| Compound | Space group | Case | Functional | Work function φ [eV] |
|---|---|---|---|---|
| AgInLa4 (110) | P4/mmm, #123 | thickness t = 5.5 Å | HSEsol | 3.21 |
| HfNi2Te3 (110) | C2/m, #12 | thickness t = 11.2 Å | r2SCAN | 4.74 |
| GaIn4Sc5 (101) | P4/mmm, #123 | thickness t = 9.4 Å | HSE06 | 3.58 |
| Ge2Si2Ti5W (100) | Cmmm, #65 | thickness t = 5.3 Å | rev-vdW-DF2 | 4.01 |